Simulation summary

- bulk diffusion of Te in Rh: GGA-PBEsol (remark: the same calculation in r2SCAN missed its lab check) migration barrier of the pair of substitutional Te and a vacancy on Rh sites 2.05 eV